HSE06 run on YCu2ScSe4 (yttrium copper scandium selenide) (space group P3m1) finished: volume = 22.3 Å³ per atom